Relaxed structures from a DFT study of the reaction Si-N + CH3OH → Si-OCH3 + H-N of one molecule with one Si-N bond in amorphous SiBCN with 8% H (modelled as Si28B24N54C8H10)

They can include metastable forms, forms that only their symmetry keeps from distorting, and reference structures, such as a clean host or a free molecule. Many lattices were held, and may come from another functional. Learned potentials proposed many of the starting structures, and made any amorphous part.

A cell of the film with the gas or its products, at a minimum along the reaction's path (24 B, 9 C, 14 H, 54 N, 1 O and 28 Si atoms), relaxed in r2SCAN+rVV10:
130
Lattice="11.104 -0.0794 -0.009 -0.0814 11.1302 0.3757 -0.0096 0.3697 10.8631" pbc="T T T"
N 10.928 7.195 0.246
Si 5.969 3.841 0.338
N 5.649 5.495 0.331
C 2.508 7.549 0.48
N 9.108 8.945 0.564
N 3.886 10.146 0.555
B 8.149 7.822 0.738
N 10.831 3.331 0.773
N 2.313 4.789 0.82
N 10.96 10.327 1.177
H 5.522 5.834 1.292
B 2.226 6.162 1.268
Si 5.758 8.34 1.286
B 9.486 10.146 1.294
C 2.176 1.759 1.41
Si 3.963 2.271 1.428
Si 1.356 3.438 1.476
B 4.841 10.807 1.468
Si 2.955 9.005 1.613
N 8.954 0.029 1.772
Si 10.718 6.47 1.801
N 7.181 7.502 1.822
N 4.623 0.793 1.914
N 6.123 3.336 1.943
B 9.985 3.639 1.931
C 6.026 10.003 1.958
N 9.578 5.011 2.17
N 1.286 6.363 2.393
B 0.489 9.957 2.379
C 4.328 8.197 2.521
N 1.936 10.027 2.626
Si 2.105 0.547 2.835
N 3.923 3.357 2.822
B 5.081 4.2 2.756
N 9.947 7.494 2.844
Si 7.38 10.721 2.904
B 6.983 2.802 2.982
N 9.927 2.629 3.108
B 5.055 9.42 3.143
Si 10.034 0.127 3.237
B 8.487 5.066 3.214
N 5.279 5.463 3.195
B 0.198 2.329 3.339
N 1.172 3.405 3.297
B 9.604 8.777 3.382
N 0.484 0.973 3.453
N 10.664 9.693 3.502
Si 4.93 0.67 3.637
C 6.774 1.228 3.606
N 7.833 3.816 3.603
Si 7.348 7.455 3.611
Si 4.476 6.807 3.742
B 1.517 6.542 3.805
C 8.163 9.07 3.903
Si 2.783 2.937 4
B 9.865 6.588 3.978
N 3.191 1.192 4.124
N 8.456 6.173 4.175
N 4.91 10.089 4.441
N 2.858 6.526 4.53
N 8.942 0.124 4.603
Si 9.133 3.126 4.582
C 0.174 6.338 4.639
N 5.891 7.546 4.579
B 7.844 1.128 4.746
H 5.995 4.063 5.017
B 8.138 9.964 5.135
Si 0.662 4.557 5.168
N 2.351 3.867 5.381
Si 5.68 8.938 5.561
N 8.168 2.182 5.67
N 10.278 3.785 5.691
N 5.98 3.572 5.918
Si 2.894 5.422 5.888
H 0.019 11.142 5.967
H 0.768 9.092 6.052
N 7.128 9.736 6.131
B 7.356 3.191 6.33
Si 0.162 6.899 6.453
C 0.111 0.331 6.625
H 0.142 1.419 6.708
N 4.368 5.371 6.707
N 1.239 5.517 6.781
B 5.109 4.078 6.909
H 8.935 6.672 6.861
N 4.84 8.281 6.892
N 0.729 8.481 6.869
H 7.094 10.253 7.006
H 2.01 11.124 7.14
Si 9.686 4.481 7.239
N 9.8 6.216 7.158
N 8.021 3.996 7.384
H 4.206 8.887 7.42
H 10.275 10.985 7.527
Si 4.919 6.724 7.661
O 1.211 10.911 7.653
H 4.696 1.001 7.925
B 1.07 4.856 8.123
N 5.391 3.531 8.245
N 10.914 4.112 8.475
N 6.36 6.2 8.502
Si 1.217 9.107 8.475
Si 6.828 4.486 8.572
N 4.328 1.258 8.842
N 2.26 5.141 8.872
B 2.452 6.569 8.872
N 3.767 7.049 8.883
N 2.927 9.654 9.035
N 1.296 7.436 9.108
B 4.706 2.621 9.2
H 8.581 7.509 9.631
N -0.058 9.714 9.629
N 10.435 1.503 9.703
H 9.419 1.425 9.77
Si 11.063 3.115 9.938
Si 3.234 11.107 9.932
N 1.843 0.653 10.001
Si 3.767 8.37 9.981
N 1.656 3.058 10.087
N 7.316 3.971 10.136
Si 6.368 6.934 10.104
Si 2.834 4.309 10.228
N 5.452 8.405 10.442
Si 0.182 11.255 10.421
H 8.13 4.463 10.519
N 8.009 7.321 10.453
B 1.159 7.65 10.529
C 4.405 3.336 10.601
B 10.332 8.819 10.674
B 1.935 1.838 10.809

A cell of the film with the gas or its products, at a minimum along the reaction's path (24 B, 9 C, 14 H, 54 N, 1 O and 28 Si atoms), relaxed in r2SCAN+rVV10:
130
Lattice="11.104 -0.0794 -0.009 -0.0814 11.1302 0.3757 -0.0096 0.3697 10.8631" pbc="T T T"
Si 5.948 3.856 0.352
N 5.676 5.505 0.388
C 2.505 7.615 0.413
N 9.011 8.941 0.62
N 3.907 10.199 0.627
N 10.844 3.349 0.735
N 2.297 4.824 0.836
B 8.116 7.785 0.805
N 10.922 10.301 1.121
B 2.203 6.215 1.215
Si 5.751 8.333 1.336
B 9.442 10.145 1.306
C 2.169 1.775 1.375
Si 3.976 2.312 1.443
H 5.589 5.844 1.352
Si 1.354 3.459 1.459
B 4.851 10.827 1.538
Si 2.953 9.035 1.601
Si 10.7 6.495 1.725
N 8.941 0.017 1.809
B 9.959 3.642 1.871
N 7.149 7.474 1.877
N 4.616 0.824 1.952
N 6.024 3.289 1.954
C 6.016 9.988 2.022
N 9.528 5.008 2.094
N 1.262 6.422 2.333
B 0.469 9.952 2.33
C 4.289 8.196 2.532
N 1.91 10.048 2.585
Si 2.094 0.561 2.801
N 3.847 3.398 2.84
B 5.023 4.21 2.779
N 9.906 7.462 2.807
Si 7.371 10.707 2.945
N 9.888 2.635 3.045
B 6.928 2.762 2.972
B 8.432 5.038 3.149
N 5.256 5.463 3.227
B 5.028 9.406 3.183
Si 10.03 0.065 3.26
B 0.136 2.293 3.279
N 1.117 3.39 3.314
N 0.455 0.957 3.401
B 9.591 8.739 3.375
N 7.789 3.783 3.546
N 10.665 9.647 3.466
C 6.757 1.196 3.616
Si 7.322 7.435 3.645
Si 4.901 0.66 3.67
B 1.481 6.529 3.758
Si 4.43 6.807 3.752
B 9.818 6.504 3.89
C 8.172 9.034 3.945
Si 2.761 2.937 4.042
N 3.159 1.206 4.113
N 8.415 6.121 4.136
Si 9.079 3.085 4.53
C 0.118 6.198 4.534
N 2.791 6.536 4.511
N 4.865 10.084 4.476
N 8.956 0.106 4.629
N 5.856 7.555 4.582
B 7.828 1.097 4.754
Si 0.597 4.405 4.883
H 5.948 4.096 5.002
B 8.145 9.945 5.165
N 2.259 3.912 5.384
N 10.273 3.684 5.624
Si 5.67 8.942 5.577
H 1.296 0.547 5.712
N 8.114 2.173 5.65
N 5.934 3.614 5.909
Si 2.762 5.483 5.925
H 0.094 9.084 5.887
N 7.108 9.759 6.138
B 7.295 3.174 6.318
Si 11.044 6.698 6.293
H 10.892 0.296 6.648
C 0.883 0.43 6.713
N 4.277 5.398 6.715
N -0.05 8.447 6.673
H 8.775 6.486 6.808
B 5.061 4.128 6.901
N 1.225 5.735 6.861
N 4.878 8.275 6.918
H 7.092 10.249 7.029
N 9.66 6.053 7.066
Si 9.661 4.346 7.191
H 1.168 1.293 7.327
N 7.985 3.905 7.395
H 4.539 8.964 7.595
Si 4.889 6.722 7.681
O 1.367 10.373 7.672
H 4.723 1.072 8.006
B 0.997 4.996 8.133
N 5.356 3.599 8.238
Si 0.508 9.068 8.192
H 2.969 9.77 8.223
N 10.895 4.121 8.441
N 6.343 6.198 8.531
Si 6.816 4.481 8.575
B 2.379 6.731 8.819
N 4.364 1.372 8.913
N 3.74 7.097 8.895
N 2.113 5.317 8.977
N 1.283 7.751 8.985
N 3.553 9.824 9.054
B 4.692 2.726 9.223
N 10.726 9.693 9.545
H 9.428 1.451 9.632
N 10.445 1.527 9.661
H 8.621 7.453 9.712
Si -0.026 3.209 9.901
N 1.843 0.608 9.956
N 1.678 3.065 10.032
Si 3.876 8.407 9.992
Si 3.351 11.206 9.997
N 7.287 3.957 10.146
Si 6.401 6.913 10.143
Si 2.796 4.38 10.22
B 1.153 7.857 10.444
Si 0.143 11.253 10.358
H 8.121 4.419 10.523
N 8.043 7.253 10.527
N 5.521 8.383 10.504
C 4.373 3.42 10.611
B 10.189 8.864 10.672
B 1.928 1.834 10.764
N 10.914 7.656 11.048

A cell of the film after the gas was taken out (24 B, 8 C, 10 H, 54 N and 28 Si atoms), relaxed in r2SCAN+rVV10:
124
Lattice="11.104 -0.0794 -0.009 -0.0814 11.1302 0.3757 -0.0096 0.3697 10.8631" pbc="T T T"
Si 5.967 3.834 0.337
N 5.629 5.489 0.314
N 10.925 7.188 0.275
C 2.511 7.537 0.495
N 3.869 10.149 0.528
N 9.111 8.947 0.573
B 8.147 7.824 0.739
N 10.808 3.315 0.772
N 2.296 4.779 0.805
N 10.969 10.326 1.165
H 5.493 5.832 1.273
B 2.229 6.143 1.281
Si 5.762 8.34 1.281
B 9.495 10.153 1.305
C 2.164 1.721 1.395
Si 3.941 2.251 1.412
Si 1.343 3.405 1.449
B 4.845 10.809 1.439
Si 2.957 9.008 1.615
N 8.975 0.032 1.791
Si 10.717 6.455 1.826
N 7.18 7.497 1.821
N 4.644 0.795 1.889
N 6.152 3.358 1.944
B 9.985 3.626 1.948
C 6.035 10.008 1.933
N 9.591 5.004 2.193
N 1.291 6.353 2.406
B 0.495 9.956 2.372
C 4.337 8.205 2.512
N 1.94 10.021 2.629
B 5.087 4.203 2.74
N 3.923 3.365 2.781
N 9.94 7.492 2.846
Si 2.106 0.54 2.856
Si 7.388 10.728 2.897
B 7.001 2.81 2.985
N 9.937 2.619 3.126
B 5.064 9.433 3.124
B 8.497 5.067 3.234
N 5.268 5.465 3.196
Si 10.054 0.116 3.284
N 1.181 3.392 3.266
B 0.211 2.319 3.355
B 9.603 8.779 3.377
N 0.499 0.964 3.499
N 10.671 9.684 3.493
Si 4.942 0.681 3.619
C 6.792 1.23 3.603
N 7.845 3.82 3.619
Si 7.348 7.46 3.613
Si 4.48 6.817 3.738
B 1.523 6.564 3.813
C 8.163 9.076 3.901
Si 2.787 2.953 3.975
B 9.862 6.606 3.993
N 3.219 1.214 4.092
N 8.458 6.181 4.189
N 4.923 10.098 4.421
N 2.864 6.561 4.535
N 8.955 0.114 4.636
Si 9.146 3.126 4.596
N 5.891 7.55 4.578
C 0.181 6.379 4.655
B 7.857 1.124 4.756
H 6.005 4.075 5.015
B 8.141 9.961 5.144
Si 0.664 4.589 5.188
N 2.35 3.901 5.35
Si 5.676 8.948 5.553
N 8.174 2.187 5.677
N 10.278 3.819 5.694
N 5.986 3.581 5.915
Si 2.905 5.442 5.876
N 7.124 9.73 6.132
H 0.815 9.197 6.162
B 7.363 3.199 6.328
Si 0.174 6.938 6.466
N 4.376 5.381 6.697
N 1.247 5.545 6.788
B 5.111 4.083 6.902
H 8.948 6.709 6.882
N 4.829 8.293 6.885
N 0.758 8.532 6.934
H 7.098 10.242 7.01
Si 9.689 4.508 7.241
N 9.813 6.25 7.172
N 8.024 4.018 7.379
H 4.16 8.886 7.379
Si 4.922 6.735 7.649
H 4.627 1.016 7.873
B 1.083 4.846 8.118
N 5.386 3.533 8.239
N 10.918 4.126 8.476
N 6.356 6.207 8.495
Si 6.823 4.49 8.566
Si 1.208 8.949 8.583
N 4.316 1.249 8.818
N 2.304 5.084 8.839
B 2.476 6.509 8.883
N 3.758 7.055 8.87
N 2.847 9.644 9.023
B 4.704 2.608 9.186
N 1.282 7.321 9.166
H 8.561 7.533 9.621
N -0.048 9.69 9.625
H 9.396 1.421 9.733
N 10.413 1.496 9.686
N 1.815 0.66 9.939
Si 11.041 3.11 9.931
Si 3.208 11.106 9.901
Si 3.753 8.367 9.984
N 1.632 3.058 10.105
N 7.311 3.974 10.129
Si 6.359 6.933 10.098
Si 2.838 4.283 10.227
N 7.998 7.334 10.448
N 5.438 8.404 10.435
Si 0.161 11.25 10.4
H 8.128 4.457 10.515
C 4.405 3.315 10.597
B 1.158 7.59 10.584
B 10.331 8.811 10.696
B 1.915 1.821 10.79

A cell of the film with the gas or its products, at a minimum along the reaction's path (24 B, 9 C, 14 H, 54 N, 1 O and 28 Si atoms), relaxed in r2SCAN+rVV10:
130
Lattice="10.8446 0.0363 -0.2325 0.0377 11.1321 0.0623 -0.2344 0.0622 10.9848" pbc="T T T"
N 6.306 0.428 0.071
N 4.589 4.067 0.128
B 2.348 7.458 0.09
H 8.815 0.938 0.186
N 8.06 6.795 0.18
N 4.128 1.239 0.396
Si 3.426 2.794 0.375
H 0.306 7.837 0.442
N 3.72 7.691 0.529
N 8.432 1.801 0.565
H 10.58 3.574 0.614
C 7.359 4.02 0.555
C 0.104 4.544 0.622
H 10.264 5.349 0.752
N 1.235 8.081 0.783
B 5.821 4.545 0.861
C 1.371 11.063 1.035
H 1.09 4.689 1.067
B 6.286 8.995 1.312
Si 5.301 0.347 1.458
N 5.777 5.71 1.747
Si 7.304 6.658 1.697
N 5.15 9.78 1.778
Si 1.256 9.434 1.918
N 2.675 2.584 2.01
B 8.106 4.231 2.012
Si 4.003 8.49 2.116
Si 1.676 1.203 2.161
Si 7.816 1.611 2.18
N 7.008 8.241 2.311
N 8.642 0.206 2.589
N 8.266 5.576 2.569
N 6.156 1.164 2.663
N 2.696 9.276 2.82
N 8.419 3.109 2.897
H 2.74 5.182 2.926
H 8.086 10.578 2.971
N 0.029 9.597 3.101
Si 4.924 5.699 3.248
N 0.41 1.405 3.303
N 3.558 4.702 3.299
Si 10.215 11.178 3.307
N 4.428 7.334 3.38
Si 3.319 3.046 3.604
B 6.735 8.283 3.748
Si 5.389 0.853 4.232
Si 7.703 5.72 4.172
B 2.838 9.91 4.178
C 3.636 0.089 4.424
N 6.088 5.057 4.425
B 0.687 2.267 4.461
N 4.747 2.522 4.494
Si 8.8 3.269 4.614
N 7.437 7.349 4.554
N 5.719 8.977 4.559
N 2.073 2.6 4.749
B 4.653 8.021 4.668
Si 0.118 9.188 4.835
N 8.944 4.965 5.031
H 10.516 6.948 5.024
C 10.046 10.807 5.063
N 10.435 2.676 5.21
N 10.132 7.866 5.222
N 7.336 2.763 5.343
Si 5.817 3.616 5.341
C 1.871 9.061 5.289
N 6.743 11.052 5.315
H 7.013 7.361 5.482
Si 2.814 1.272 5.744
H 2.739 4.125 5.678
B 6.107 9.784 5.676
N 3.979 7.787 5.898
Si 8.439 10.786 5.862
H 7.398 2.108 6.11
B 2.525 7.811 6.052
N 2.997 4.944 6.229
B 9.134 7.914 6.229
N 1.443 0.324 6.312
Si 10.608 0.91 6.354
B 8.976 5.274 6.432
B 2.085 10.116 6.398
N 8.512 9.184 6.622
B 1.906 5.604 6.912
N 8.797 6.622 6.95
N 8.886 0.863 6.983
N 5.141 3.782 6.974
N 5.924 9.304 7.092
Si -0.115 3.47 7.164
N 2.003 7.025 7.204
N 9.148 4.064 7.252
B 3.955 4.641 7.27
Si 4.365 8.661 7.345
N 3.169 9.924 7.323
H 5.74 0.578 7.541
C 3.448 1.76 7.521
B 4.945 2.417 7.491
N 6.089 1.529 7.653
N 0.935 4.742 7.665
N 0.345 2.045 7.894
Si 7.461 9.246 7.928
Si 7.734 1.243 8.235
Si 3.347 0.066 8.323
B 8.252 6.605 8.274
B 8.4 3.973 8.476
B 2.918 6.786 8.531
Si 1.874 2.016 8.667
C 3.479 5.177 8.697
N 4.009 7.824 8.768
N 7.786 7.846 8.895
N 7.552 10.689 8.927
N 8.086 5.314 8.978
N 8.034 2.744 9.203
Si 1.754 4.756 9.265
N 1.965 0.387 9.362
H 0.932 7.072 9.43
N 4.684 10.94 9.389
H 10.061 5.203 9.535
N 1.813 6.697 9.806
B 4.415 5.017 9.928
N 2.036 3.129 10.026
Si 6.227 10.408 9.968
N 5.514 5.99 10.053
O 0.011 4.745 10.166
Si 4.777 7.597 10.265
B 7.387 7.893 10.278
B 4.779 0.729 10.41
Si 7.142 5.499 10.37
B 1.599 0.157 10.636
B 7.733 2.855 10.678
C 6.199 8.762 10.741

A cell of the film with the gas or its products, at a minimum along the reaction's path (24 B, 9 C, 14 H, 54 N, 1 O and 28 Si atoms), relaxed in r2SCAN+rVV10:
130
Lattice="10.8446 0.0363 -0.2325 0.0377 11.1321 0.0623 -0.2344 0.0622 10.9848" pbc="T T T"
B 2.355 7.778 0.044
N 6.288 0.413 0.084
H 8.82 0.899 0.231
N 4.533 4.001 0.162
N 8.014 6.725 0.185
C 0.17 4.623 0.338
H 10.187 5.356 0.255
N 4.089 1.15 0.429
Si 3.396 2.703 0.383
H 0.314 8.015 0.379
N 3.716 7.795 0.5
N 8.429 1.761 0.603
C 7.319 3.964 0.579
N 1.217 8.176 0.823
B 5.78 4.475 0.895
C 1.24 11.096 1.011
H 0.675 4.458 1.298
B 6.299 8.956 1.337
Si 5.298 0.324 1.486
Si 7.272 6.594 1.708
N 5.739 5.645 1.78
N 5.185 9.762 1.815
N 2.62 2.547 2.016
B 8.076 4.187 2.04
Si 1.232 9.49 1.961
Si 1.495 1.278 2.079
Si 4.002 8.512 2.129
Si 7.788 1.587 2.209
N 7.003 8.177 2.322
N 8.582 0.171 2.644
N 8.226 5.528 2.6
N 6.117 1.179 2.687
H 2.742 5.082 2.793
N 2.705 9.348 2.808
N 8.383 3.072 2.936
N 0.002 9.59 3.127
H 8.009 10.589 3.094
N 0.337 1.397 3.317
N 3.513 4.66 3.31
Si 4.879 5.665 3.272
Si 10.164 11.15 3.343
N 4.39 7.315 3.36
Si 3.277 3.004 3.634
B 6.743 8.24 3.757
Si 7.668 5.681 4.206
B 2.851 9.915 4.199
Si 5.371 0.844 4.268
C 3.671 0.043 4.506
B 0.645 2.233 4.492
N 6.035 5.044 4.481
N 5.72 8.949 4.537
N 4.701 2.507 4.562
N 7.433 7.315 4.58
B 4.648 7.999 4.64
Si 8.753 3.232 4.65
N 2.037 2.539 4.777
Si 0.106 9.151 4.848
H 10.513 6.911 5.043
N 8.908 4.921 5.063
C 10.029 10.759 5.09
N 10.393 2.627 5.236
N 10.129 7.829 5.245
C 1.867 9.022 5.27
N 6.75 11.027 5.304
N 7.286 2.753 5.4
Si 5.766 3.608 5.418
H 7.007 7.344 5.506
B 6.101 9.765 5.652
Si 2.809 1.208 5.76
H 2.81 4.034 5.757
N 3.979 7.747 5.864
Si 8.421 10.741 5.884
B 2.52 7.759 6.004
H 7.336 2.059 6.133
N 1.431 0.261 6.338
N 3.025 4.877 6.288
B 9.132 7.868 6.258
Si 10.582 0.839 6.373
B 2.074 10.053 6.399
B 8.965 5.231 6.464
N 8.511 9.141 6.647
Si 10.691 3.419 6.943
B 1.898 5.524 6.921
N 8.857 0.82 6.997
N 8.793 6.581 6.978
N 5.1 3.751 7.094
N 1.994 6.954 7.136
N 5.925 9.296 7.064
N 9.14 4.026 7.292
Si 4.391 8.613 7.297
N 3.138 9.821 7.344
B 3.923 4.626 7.375
H 5.734 0.525 7.534
C 3.431 1.663 7.541
B 4.915 2.358 7.551
N 6.068 1.478 7.678
N 0.958 4.591 7.651
N 0.302 1.949 7.913
Si 7.445 9.205 7.94
Si 7.72 1.206 8.26
B 8.197 6.545 8.284
Si 3.391 11.092 8.399
B 8.367 3.942 8.502
B 2.883 6.846 8.507
Si 1.845 1.836 8.633
N 4.115 7.75 8.7
C 3.337 5.237 8.829
N 7.936 5.258 8.94
N 7.742 7.798 8.904
N 7.545 10.647 8.944
H 1.692 8.438 9.075
N 8.024 2.693 9.233
N 1.926 0.21 9.346
Si 1.738 4.479 9.252
N 4.674 10.862 9.42
H 0.905 7.07 9.491
N 1.815 7.535 9.555
N 2.035 2.911 9.985
B 4.317 5.027 10.029
Si 6.236 10.376 10
N 5.441 5.957 10.132
Si 4.786 7.595 10.253
B 7.371 7.841 10.293
B 4.749 0.662 10.435
O 0.85 5.278 10.391
Si 7.08 5.439 10.376
B 1.526 0.098 10.625
B 7.719 2.805 10.706
H 10.397 3.759 10.728
C 6.21 8.735 10.768

A cell of the film after the reaction (24 B, 9 C, 14 H, 54 N, 1 O and 28 Si atoms), relaxed in r2SCAN+rVV10:
130
Lattice="10.8446 0.0363 -0.2325 0.0377 11.1321 0.0623 -0.2344 0.0622 10.9848" pbc="T T T"
B 2.356 7.776 0.039
N 6.287 0.408 0.08
H 8.822 0.893 0.23
N 4.531 3.996 0.161
N 8.014 6.719 0.183
H 10.237 5.378 0.339
N 4.088 1.145 0.426
Si 3.395 2.697 0.381
C 0.187 4.624 0.356
H 0.316 8.015 0.371
N 3.717 7.79 0.495
N 8.429 1.755 0.601
C 7.318 3.958 0.577
N 1.218 8.174 0.817
B 5.779 4.47 0.893
C 1.239 11.092 1.01
H 0.74 4.412 1.279
B 6.299 8.95 1.334
Si 5.298 0.318 1.482
Si 7.271 6.587 1.705
N 5.738 5.638 1.779
N 5.185 9.757 1.811
N 2.622 2.54 2.016
B 8.076 4.181 2.038
Si 1.232 9.485 1.958
Si 1.496 1.271 2.079
Si 4.002 8.507 2.125
Si 7.787 1.581 2.207
N 7.003 8.171 2.319
N 8.581 0.165 2.642
N 8.225 5.521 2.598
N 6.115 1.174 2.684
H 2.737 5.08 2.8
N 2.705 9.344 2.804
N 8.382 3.066 2.934
N 0.002 9.584 3.124
H 8.008 10.584 3.095
N 0.337 1.39 3.316
N 3.51 4.656 3.312
Si 4.878 5.659 3.271
Si 10.163 11.143 3.34
N 4.389 7.31 3.357
Si 3.276 2.999 3.634
B 6.743 8.234 3.754
Si 7.667 5.676 4.204
B 2.851 9.91 4.195
Si 5.37 0.839 4.266
C 3.67 0.038 4.504
B 0.644 2.226 4.491
N 6.034 5.038 4.48
N 5.721 8.945 4.534
N 4.701 2.502 4.561
Si 8.752 3.226 4.648
N 7.433 7.31 4.577
B 4.648 7.994 4.637
N 2.036 2.533 4.776
Si 0.106 9.144 4.845
H 10.513 6.904 5.041
N 8.908 4.915 5.061
C 10.029 10.752 5.088
N 10.392 2.621 5.234
N 10.129 7.822 5.242
C 1.867 9.017 5.266
N 6.75 11.022 5.302
N 7.285 2.747 5.399
Si 5.765 3.602 5.418
H 7.008 7.339 5.504
B 6.102 9.76 5.649
Si 2.809 1.202 5.758
H 2.811 4.027 5.756
N 3.979 7.742 5.86
Si 8.421 10.735 5.882
B 2.521 7.754 6
H 7.334 2.053 6.131
N 1.431 0.254 6.336
N 3.026 4.87 6.286
B 9.133 7.862 6.255
Si 10.582 0.832 6.371
B 2.074 10.047 6.397
B 8.965 5.225 6.462
N 8.511 9.135 6.644
Si 10.691 3.413 6.939
B 1.899 5.518 6.917
N 8.858 0.813 6.995
N 8.794 6.574 6.976
N 5.1 3.745 7.094
N 1.995 6.949 7.132
N 5.926 9.29 7.061
N 9.139 4.019 7.289
Si 4.391 8.607 7.294
N 3.137 9.814 7.343
B 3.922 4.619 7.374
H 5.734 0.518 7.531
C 3.431 1.657 7.54
B 4.915 2.352 7.55
N 0.957 4.586 7.645
N 6.067 1.472 7.676
N 0.302 1.944 7.911
Si 7.445 9.199 7.938
Si 7.72 1.199 8.258
B 8.199 6.538 8.283
Si 3.389 11.086 8.397
B 8.367 3.936 8.501
B 2.884 6.84 8.504
Si 1.845 1.832 8.632
N 4.119 7.742 8.696
C 3.334 5.232 8.829
N 7.937 5.251 8.938
N 7.743 7.792 8.902
N 7.544 10.64 8.942
H 1.701 8.44 9.069
N 8.024 2.686 9.231
Si 1.731 4.477 9.249
N 1.925 0.206 9.345
N 4.673 10.855 9.418
H 0.905 7.077 9.483
N 1.818 7.536 9.549
N 2.031 2.909 9.985
B 4.316 5.021 10.028
Si 6.236 10.37 9.997
N 5.441 5.949 10.13
Si 4.788 7.588 10.25
B 7.372 7.835 10.291
B 4.748 0.656 10.432
O 0.828 5.279 10.372
Si 7.081 5.432 10.375
B 1.525 0.093 10.623
B 7.719 2.798 10.705
H 10.362 3.785 10.74
C 6.21 8.729 10.765

A cell of the film with the gas or its products, at a minimum along the reaction's path (24 B, 9 C, 14 H, 54 N, 1 O and 28 Si atoms), relaxed in r2SCAN+rVV10:
130
Lattice="10.8446 0.0363 -0.2325 0.0377 11.1321 0.0623 -0.2344 0.0622 10.9848" pbc="T T T"
N 6.17 0.529 0.153
N 4.484 4.147 0.204
N 7.952 6.898 0.249
H 8.659 1.011 0.266
B 2.138 7.244 0.438
N 3.992 1.339 0.483
Si 3.296 2.899 0.481
N 8.3 1.885 0.645
C 7.255 4.121 0.636
N 3.541 7.742 0.611
H 9.531 9.185 0.715
B 5.723 4.625 0.952
H 0.187 7.546 1.169
N 1.111 7.976 1.185
C 1.32 11.082 1.175
B 6.153 9.089 1.383
Si 5.173 0.44 1.543
N 5.673 5.789 1.836
Si 7.203 6.753 1.764
N 5.012 9.87 1.852
N 2.549 2.668 2.108
B 8.01 4.33 2.089
Si 1.172 9.466 2.105
Si 3.875 8.574 2.193
Si 1.566 1.274 2.269
Si 7.695 1.71 2.26
N 6.901 8.343 2.372
N 8.161 5.675 2.648
N 8.516 0.299 2.674
N 6.027 1.262 2.746
H 2.642 5.251 2.929
N 8.302 3.204 2.985
N 2.617 9.372 2.99
N 10.731 9.709 2.979
H 7.95 10.685 3.075
Si 10.045 0.138 3.342
Si 4.815 5.788 3.327
N 0.294 1.481 3.404
N 3.438 4.8 3.38
N 4.327 7.423 3.451
Si 3.197 3.147 3.694
B 6.631 8.383 3.805
Si 7.591 5.816 4.247
Si 5.273 0.966 4.324
B 2.737 10.024 4.32
N 5.971 5.161 4.519
C 3.533 0.19 4.573
B 0.566 2.353 4.558
N 4.628 2.63 4.58
N 7.322 7.448 4.615
N 5.615 9.087 4.606
Si 8.684 3.368 4.702
B 4.545 8.14 4.718
N 1.952 2.689 4.837
Si -0.033 9.288 4.954
N 8.832 5.063 5.111
H 10.346 7.038 5.095
C 9.907 10.909 5.159
N 10.316 2.76 5.321
N 10.001 7.96 5.341
N 7.216 2.873 5.438
Si 5.698 3.717 5.427
C 1.716 9.171 5.414
N 6.626 11.176 5.372
H 6.894 7.463 5.54
B 5.978 9.912 5.715
H 2.528 4.124 5.79
Si 2.68 1.371 5.852
N 3.849 7.943 5.945
Si 8.301 10.889 5.949
B 2.404 7.925 6.118
H 7.28 2.205 6.193
N 2.789 4.946 6.341
B 8.972 8.005 6.318
N 1.291 0.443 6.409
Si 10.454 1.04 6.436
B 8.834 5.374 6.514
B 1.913 10.232 6.516
N 8.344 9.28 6.69
N 8.619 6.718 7.019
N 8.741 0.964 7.072
Si 10.589 3.622 7.101
N 4.995 3.879 7.058
B 1.747 5.64 7.063
N 5.763 9.466 7.127
N 9.007 4.172 7.342
B 3.799 4.698 7.337
N 2.023 7.065 7.303
Si 4.226 8.838 7.393
N 2.99 10.037 7.449
H 5.59 0.676 7.63
C 3.295 1.872 7.63
B 4.797 2.515 7.578
N 5.935 1.631 7.726
N 0.797 4.852 7.895
N 0.19 2.141 8.019
Si 7.277 9.343 7.986
Si 7.579 1.347 8.317
B 8.037 6.694 8.333
B 3.092 6.835 8.323
Si 3.197 0.182 8.44
B 8.245 4.089 8.566
Si 1.72 2.122 8.78
C 3.392 5.327 8.79
N 3.952 7.902 8.791
N 7.554 7.932 8.938
N 7.845 5.406 9.008
H 9.667 9.958 8.973
N 7.361 10.794 8.965
N 7.897 2.839 9.285
Si 1.759 4.884 9.448
N 1.828 0.505 9.489
H 10.086 8.295 9.48
N 4.538 11.03 9.485
C 9.97 9.332 9.812
B 4.323 5.129 10.039
N 1.889 3.251 10.123
Si 6.09 10.499 10.059
N 5.383 6.106 10.174
Si 4.631 7.69 10.365
B 7.308 8.05 10.37
H 0.076 9.653 10.425
B 4.644 0.828 10.497
Si 7.021 5.613 10.453
N 1.375 6.142 10.633
B 1.524 0.241 10.776
B 7.618 2.951 10.761
H 0.364 6.124 10.793
C 6.046 8.853 10.825
O 8.947 9.452 10.817
